Compound	Symmetry	System	Method	Remark	Result
Zr2TaTe6	#12	2D sheet, 1L nanosheet	r2SCAN+D3(BJ)	-	DOS within ~0.2 eV of EF 0.452 states/eV per atom
Co4PdAl5	P4/mmm	-	HISS	-	DOS within ~0.2 eV of EF 0.106 states/eV per atom
HfCu4Zn4(100)	#139	film 8.4 angstroms in thickness	r2SCAN+SOC	doubtful	DOS within ~0.2 eV of EF 0.305 states/eV per atom
ZrRhCuIn	-	thin (110)-oriented layer, film thickness ~9 Å	LDA	-	DOS within ~0.2 eV of EF 0.697 states/eV per atom
FeIr2Ni8(001)	#12	film 10.9 angstroms in thickness	r2SCAN	-	DOS within ~0.2 eV of EF 0.894 states/eV per atom; spin polarization ratio near the Fermi energy -63.48 %; largest local magnetic moment (spin contribution) 3.214 μ_B
Sc2CuSe	Cmcm	-	r2SCAN+SOC	-	DOS within ~0.2 eV of EF 0.575 states/eV per atom
HfPdIn(10-10)	#189	film 13.1 angstroms in thickness	PBEsol	-	DOS within ~0.2 eV of EF 0.752 states/eV per atom
Ta2W9Mo	P-3m1	(10-10) surface, 7.8 Å film	r2SCAN	-	DOS within ~0.2 eV of EF 0.715 states/eV per atom
HfZrCN(11-20)	#156	film 8.0 angstroms in thickness	AM05	-	DOS within ~0.2 eV of EF 0.378 states/eV per atom
MoPd2(100)	#63	film 4.1 angstroms in thickness	HSE06	-	DOS within ~0.2 eV of EF 0.759 states/eV per atom
NbRhAs2(001)	#62	film 12.7 angstroms in thickness	r2SCAN+SOC	-	DOS within ~0.2 eV of EF 0.583 states/eV per atom
CaPt2Ga2(100)	#129	film 4.1 angstroms in thickness	vdW-DF3-opt2	doubtful	DOS within ~0.2 eV of EF 0.315 states/eV per atom
BaRuIrGe2(100)	#119	film 8.5 angstroms in thickness	PBEsol	doubtful	DOS within ~0.2 eV of EF 0.634 states/eV per atom
RuB(10-10)	#194	film 9.8 angstroms in thickness	vdW-DF-C09	-	DOS within ~0.2 eV of EF 0.420 states/eV per atom
Ag5Cu3	#12	-	LDA	-	DOS within ~0.2 eV of EF 0.269 states/eV per atom
Sc5Bi4Se(110)	#139	film 11.7 angstroms in thickness	HISS	-	DOS within ~0.2 eV of EF 0.215 states/eV per atom
SrNiCu2	R3m	(11-20) surface, 6.2 Å film	HSE06	-	DOS within ~0.2 eV of EF 0.430 states/eV per atom
Zr2TiC2(010)	#12	film 9.3 angstroms in thickness	HSE06	-	DOS within ~0.2 eV of EF 0.255 states/eV per atom
Mn2AsSb(11-20)	#187	film 7.5 angstroms in thickness	PBEsol	-	DOS within ~0.2 eV of EF 0.616 states/eV per atom; spin polarization ratio near the Fermi energy -7.82 %; largest local magnetic moment (spin contribution) 3.171 μ_B
Hf3Nb2C3N2	-	(110) film, about 9 Å thick (on the ordered crystal's own axes), with B for the outermost C	r2SCAN	-	DOS within ~0.2 eV of EF 0.234 states/eV per atom
BaIrCu(100)	#12	film 21.2 angstroms in thickness	r2SCAN+SOC	-	DOS within ~0.2 eV of EF 0.355 states/eV per atom
In3Te	#166	-	TM	-	DOS within ~0.2 eV of EF 0.407 states/eV per atom; avg. Fermi velocity vF 9.392 10⁵ m/s
MgScRhZn	F-43m	(110) surface, 4.5 Å film	BEEF-vdW	-	DOS within ~0.2 eV of EF 0.991 states/eV per atom
AlTiSiN	P63mc	(10-10) surface, 12.3 Å film	LDA	doubtful: the cells may differ in a second way, such as a distortion that only some of them made, so their differences needn't come from the stated change	DOS within ~0.2 eV of EF 0.549 states/eV per atom
CoNi2Zn(100)	#139	film 3.5 angstroms in thickness	HSE06	doubtful: the cells may be in different spin or electronic states, so their differences needn't come from the stated change	DOS within ~0.2 eV of EF 0.177 states/eV per atom; spin polarization ratio near the Fermi energy 45.46 %; largest local magnetic moment (spin contribution) 2.240 μ_B
Hf2VC3(001)	#139	film 13.3 angstroms in thickness	LDA	-	DOS within ~0.2 eV of EF 0.330 states/eV per atom
Bi(10-10)	#194	film 9.3 angstroms in thickness	PBEsol+D3(BJ)	doubtful	DOS within ~0.2 eV of EF 0.213 states/eV per atom
CsCuF3	P4/mbm	(100) surface, 6.4 Å film	PBEsol+SOC	-	DOS within ~0.2 eV of EF 0.232 states/eV per atom; largest local magnetic moment (spin contribution) 0.128 μ_B; maximum absolute local orbital moment 0.012 μ_B
SrZnGa2Sn(100)	#44	film 6.7 angstroms in thickness	r2SCAN+SOC	doubtful	DOS within ~0.2 eV of EF 0.484 states/eV per atom
ScHfRhZn(110)	#99	film 6.9 angstroms in thickness	LDA	-	DOS within ~0.2 eV of EF 0.772 states/eV per atom
Sc3NiAl3Si2	-	thin (10-10)-oriented layer, slab thickness of about 11 Å, surface indexed in the ordered cell	r2SCAN	-	DOS within ~0.2 eV of EF 0.304 states/eV per atom
Ta4Pt5Zn	#123	-	GAM	-	DOS within ~0.2 eV of EF 0.523 states/eV per atom